[PW91] silica (SiO₂) in Pna2₁, uniaxially strained by -3% along [001]: CBM effective mass = 0.68 m0 [experiment: SiO2 (amorphous): electron mass 0.5 m_e (film, tunnelling effective mass, thermally grown thin oxide, Fowler-Nordheim tunnelling)]